First-principles data

We ran DFT (r2SCAN) on an In atom (with a share of the trapped electrons; neighbours O at 2.16, 2.25, 2.30 and 2.39 Å; nearest metal In at 3.04 Å; 5.12 Å from the defect) at an O vacancy holding one H (charge -1; as H on metal; the missing O was bonded to 1 In, 1 Ga and 1 Zn; nearest metals Ga at 1.8 Å, Zn at 2.1 Å, In at 2.3 Å, Zn at 2.9 Å and Zn at 3.2 Å) in InGaZnO<sub>4</sub> in a low-density amorphous state at 5.24 g/cm³ (remark: a learned potential made the glass; it may ionize in a larger cell; metals trap two of the electrons, and in HSE06 such forms are almost never as stable as charge +1) and found that its change in s-orbital occupation in the atomic sphere relative to the same atom in the defect-free structure is 0.18.